Compound; Space group; Method; Isochoric specific heat at 298 K [J/(g K)]
orthorhombic Sr2MgAs2; Cmc21; r2SCAN+rVV10; 0.340
triclinic Lu3CuO6; P-1; r²SCAN; 0.288
trigonal Rb3KNa2Bi2; P3m1; r2SCAN+rVV10; 0.259
triclinic AuIn3O6; P-1; r²SCAN; 0.309
hexagonal LiSrPO4; P61; r²SCAN; 0.625
LiNd2HO3; Immm; r²SCAN; 0.368
rhombohedral CaNiPt3O8; R-3m; r2SCAN+U; 0.293
Ca4N2S; Cmcm; r²SCAN; 0.695
monoclinic InGa2MoO6; C2/c; r2SCAN+U; 0.420
orthorhombic AlPSe4; I222; r2SCAN+rVV10; 0.358
tetragonal AgCuVO4; I-4; r²SCAN; 0.476
monoclinic NaCu3F7; C2/c; r²SCAN; 0.679
triclinic Ag3Cr(NH3)6(CN)6·2H2O; P-1; r2SCAN+rVV10; 0.907
monoclinic Cu2SO4; C2/c; r²SCAN; 0.549
Sr2CuFeO3S; P4/nmm; r²SCAN; 0.462
tetragonal Cu2CrS4; I-42m; r2SCAN+rVV10; 0.493